DFT results

Crystal, Symmetry, System, Theory, Result
elemental ruthenium, P6_3/mmc, "interstitial-substitutional C-F pair, with F replacing Ru and displaced from the ideal lattice site,, 96-site supercell, C–F distance 2.36 Å, no shared host neighbors, C coordinated by 5 Ru and F by 3 Ru", r²SCAN, excess relaxation volume of the pair over the two separated defects combined -1.6 Å^3; maximum host-atom displacement 0.10 Å; C Bader charge -0.70 e; shortest carbon-ruthenium distance 1.97 Å; F Bader charge -0.67 e; shortest fluorine-ruthenium distance 2.07 Å
ruthenium monoaluminide, Pm-3m, "N–N interstitial–interstitial complex, CsCl prototype, 108-site supercell, pair distance 2.43 Å, 1 common host neighbour, both N coordinated by 2 Al and 2 Ru", r²SCAN, excess relaxation volume of the pair over the two separated defects combined 0.7 Å^3; maximum host-atom displacement 0.39 Å; N Bader charge -1.63 e; shortest nitrogen-aluminum distance 1.79 Å
copper, Fm-3m, "substitutional Zr-F pair (both on Cu sites), d = 4.49 Å vs 4.37 Å on the ideal lattice, 1 host neighbor in common, 108-site cell", r²SCAN, excess relaxation volume of the pair over the two separated defects combined 0.3 Å^3; maximum host-atom displacement 0.12 Å; Zr Bader charge 1.51 e; shortest zirconium-copper distance 2.62 Å; offset Δr(Zr) from the lattice site 0.01 Å; F Bader charge -0.75 e
copper dialuminide, I4/mcm, "interstitial C paired with interstitial F, theta phase, 96-site supercell, separated by 3.85 Å with 1 neighboring host atom in common, C and F adjacent to 5 and 2 Al respectively", r²SCAN, excess relaxation volume of the pair over the two separated defects combined -1.7 Å^3; maximum host-atom displacement 0.58 Å; shortest carbon-aluminum distance 1.96 Å; shortest fluorine-aluminum distance 1.78 Å
Mo, Im-3m, "W-F pair (W on Mo's site and F off-centre on a vacant Mo site), 108-site supercell, 4.58 Å apart, on lattice sites 4.46 Å apart, sharing 1 host neighbour, F beside 5 Mo", r²SCAN, excess relaxation volume of the pair over the two separated defects combined 0.0 Å^3; maximum host-atom displacement 0.08 Å; W Bader charge -0.15 e; shortest tungsten-molybdenum distance 2.67 Å; offset Δr(W) from the lattice site 0.01 Å; F Bader charge -0.79 e
cobalt metal, Fm-3m, "pair of substitutional copper (replacing cobalt) and interstitial carbon atoms, supercell of 108 sites, pair distance 1.93 Å, 4 shared host neighbours, C with 5 neighbouring Co", r²SCAN, excess relaxation volume of the pair over the two separated defects combined 1.1 Å^3; maximum host-atom displacement 0.14 Å; Cu Bader charge 0.03 e; shortest copper-cobalt distance 2.45 Å; offset Δr(Cu) from the lattice site 0.11 Å; C Bader charge -0.94 e
nickel monosilicide, Pnma, "pair of substitutional arsenic (replacing silicon) and interstitial hydrogen atoms, MnP-type, 96 sites, 5.14 Å separation, no host atom shared as a neighbour, H surrounded by 3 Ni and 2 Si", r²SCAN, excess relaxation volume of the pair over the two separated defects combined 0.1 Å^3; maximum host-atom displacement 0.14 Å; As Bader charge -0.12 e; shortest arsenic-nickel distance 2.29 Å; offset Δr(As) from the lattice site 0.02 Å; H Bader charge -0.28 e
elemental rhodium, Fm-3m, "pair of substitutional copper (replacing rhodium) and interstitial carbon atoms, supercell of 108 sites, pair distance 2.01 Å, 4 shared host neighbours, C with 5 neighbouring Rh", r²SCAN, excess relaxation volume of the pair over the two separated defects combined -0.4 Å^3; maximum host-atom displacement 0.10 Å; Cu Bader charge 0.33 e; shortest copper-rhodium distance 2.64 Å; offset Δr(Cu) from the lattice site 0.08 Å; C Bader charge -0.59 e
Ir, Fm-3m, "O-S pair (O off-centre on a vacant Ir site and S off-centre on a vacant Ir site), 108-site supercell, 2.82 Å apart, on lattice sites 2.72 Å apart, sharing no host neighbours, O beside 3 Ir, S beside 4 Ir", r²SCAN, excess relaxation volume of the pair over the two separated defects combined -0.7 Å^3; maximum host-atom displacement 0.13 Å; O Bader charge -0.81 e; shortest oxygen-iridium distance 1.99 Å; offset Δr(O) from the lattice site 1.18 Å; S Bader charge -0.21 e